- NiFe [R-3m], same cell size and shape as FePd: DFT-PBE ⟨d$_{NN}$⟩ 2.684 angstrom, average Ni-site bond length (12 nearest neighbors) 2.703 angstrom